Simulation summary

crystal, space group, theory, atomic volume [A^3/atom]
Zr2SiSb3, P4/nmm, r2SCAN+rVV10, 22.3